Simulation summary

formula; symmetry; case; method; remark; result; experimental value
Pd8Au2AlIn; P-1; -; DFT (r2SCAN); -; mean distance from Al to its 12 nearest neighbours 2.768 Å; -
ZrPtAl; P6_3/mmc; -; hybrid DFT (HSE06); -; formation energy -1.09 eV per atom; -
AlB4P4Sb; I-4; -; DFT (r2SCAN); without LO-TO splitting; highest zone-center phonon frequency 725 cm⁻¹; -
CaZn2SSe2; I-4m2; -; PBEsol+D3; -; hole mass (harmonic mean over directions) 0.944 m_e; -
Y2CoPtB; P4/mmm; +1.5% biaxial strain in the (110) plane; DFT (r2SCAN); -; "density of states within about 0.2 eV of the Fermi level 0.622 states/eV per atom; energy relative to the unstrained cell 5.246 meV/atom; mean in-plane stress, positive in tension 3.048 GPa"; -
GaN (gallium mononitride); P4_2/mnm; -; hybrid DFT (HSE06); -; calculated smallest direct gap 3.194 eV; GaN (wurtzite, P63mc): band gap = 3.39 eV (298 K)
Hf2GaB6; P6/mmm; -; MACE-MPA-0 (machine-learned potential); without LO-TO splitting; highest zone-center phonon frequency 780 cm⁻¹; -
AlSnTe3; P-31m; +2% (0001) biaxial strain; r2SCAN+rVV10; -; "lattice constant a 7.278 Å; lattice constant c 7.231 Å; density 5.292 g/cm³; mean distance to the nearest neighbour 2.795 Å; shortest distance from Te to its first shell of neighbours 2.789 Å; longest distance from Te to its first shell of neighbours 2.872 Å"; -
BaY2O4 (barium yttrium oxide); Cmcm; cell parameters taken from BaLa2O4; HSEsol; -; calculated band gap 4.49 eV; -
NiSn; P6_3/mmc; cell parameters taken from PtSn; SOGGA; -; net magnetic moment 0.00 μB per atom; -
NbRh2Cu; P4/mmm; -; DFT (LDA); without LO-TO splitting; highest zone-center phonon frequency 242 cm⁻¹; -
TiGeO4; Cmmm; -; DSH; -; calculated smallest direct gap 3.736 eV; -